According to r2SCAN on HSE06 geometries, a vacancy of O in α-Al2O3 (space group R-3c) (charge +1, spin 1/2, about C2 symmetry, nucleus: O with 4 Al at 1.84 to 2.01 Å, 1.95 Å from the atom with the most spin, mean of 2 alike) (remark: in a test radical the isotropic part was over 25% off the all-electron value) has a ¹⁷O isotropic hyperfine coupling constant of -28.2 MHz and an anisotropic part b of the ¹⁷O hyperfine interaction (A∥ = a_iso + 2b) of -4.74 MHz.